First-principles data

H_i point defect near the interface of a-ZrO2 on a-SiO2, within amorphous SiO2, 0.8 Å off interface 1, attached to 1 O in charge state q = +1, to 1 Zr in charge state q = -1 by hybrid DFT (HSE06) (remark: one site in one model; a metastable level; the H stays a proton, with its electrons on the stack's own atoms; not converged with the cell's size; its depth differs with its charge; this method missed its lab check; includes rebonding) → vertical charge transition level above the VBM of amorphous ZrO2 (charge 0 → +1) 3.09 eV, reorganization energy in the final charge state, q = 0 → +1 1.57 eV, mass-weighted displacement ΔQ between charge states +1 and 0 18.3 amu^½ Å